First-principles data

At the PBEsol on HSE06 geometries level, the (V_O–Sc_Hf) defect complex in monoclinic hafnia (charge +2, spin 1/2, on the O site with 3 Hf at a mean 2.08 Å, about C1 symmetry, nucleus: Sc with 6 O at 2.04 to 2.17 Å, part of the defect, 2.17 Å from the atom with the most spin) (remark: not checked against measurements) shows a nuclear quadrupole coupling constant of ⁴⁵Sc of -30.7 MHz. According to r2SCAN on HSE06 geometries, the (F_i–Sc_Ga) defect complex in gallium(III) nitride (GaN) (charge 0, spin 1/2, about Cs symmetry, nucleus: Sc with 1 F at 1.94 Å and 4 N at 2.04 to 2.46 Å, part of the defect, 3.12 Å from the atom with the most spin) (remark: not checked against measurements; this charge is never the stable one) has a nuclear quadrupole coupling constant of ⁴⁵Sc of -51.3 MHz. At the DD-PBE0 on HSE06 geometries level, the (Si_Al–Sc_Al) defect complex in aluminum nitride (AlN) (charge 0, spin 1/2, about C1 symmetry, nucleus: Sc with 4 N at 2.05 to 2.13 Å, part of the defect and with the most spin) (remark: not checked against measurements) shows a nuclear quadrupole coupling constant of ⁴⁵Sc of -21.0 MHz. At the DD-PBE0 on HSE06 geometries level, the point defect Sc_La in hexagonal lanthana (P-3m1, trigonal) (charge +1, spin 1/2, about Cs symmetry, nucleus: Sc with 4 O at 1.99 to 2.02 Å, part of the defect, 3.15 Å from the atom with the most spin) (remark: not checked against measurements) shows a nuclear quadrupole coupling constant of ⁴⁵Sc of -31.8 MHz.